[DFT-PBEsol] hydroxylated α-cristobalite SiO₂(101) (single silanols, 4.9 OH/nm²), band of the wag of SiH2 bonded to N and O (mixed with the C-C stretch of CH3 bonded to C; one mode per cell) at the reacting site after the step O-SiMe3* + SiH2(NEt2)2 → O-SiH2(NEt2)* + SiMe3(NEt2) (earlier: SiMe3(NMe2) binds at O-H and loses NMe2 as HNMe2), 1.6 nm² cell (remark: not checked against measurements; the product may have lower forms; rough, from few k-points): absolute IR intensity A per cell (E ∥ surface, both directions summed) = 18 km/mol
[rev-vdW-DF2] β-Si₃N₄(0001) with 6.0 NH₂/nm² and 6.0 NH/nm², band of the N-H stretch of hydrogen-bonded NH bonded to two Si (one mode per cell) at the reacting site after the step N-H* + HfBr4 → N-HfBr3* + HBr, 1.5 nm² cell (remark: not checked against measurements; the product may have lower forms): IR intensity per cell with the field normal to the surface = 41 km/mol